Calculated properties

r²SCAN run on trigonal La6Ti3S14 (P3, #143) finished: atomic volume = 23.9 Å³/atom
HSE06 run on zinc-blende ZnSe (F-43m), Zn on Se's site finished: spectral width of the emission at T = 300 K (h⁺ capture, initial q = +1) = 0.41 eV
r²SCAN run on UPb (I41/amd), (001) surface, ending in UPb over UPb finished: surface relaxation Δz of the outer U atoms (relative to the slab center, outward positive) = -0.10 angstrom, surface relaxation Δz of the outer Pb atoms (relative to the slab center, outward positive) = -0.06 angstrom
r²SCAN+rVV10 run on (001)-oriented tetragonal AgAl3As2Te2 surface (P-4m2, #115), top layer a half layer of Ag, then Te finished: surface relaxation Δz of the outer Ag atoms (relative to the slab center, outward positive) = -1.14 angstrom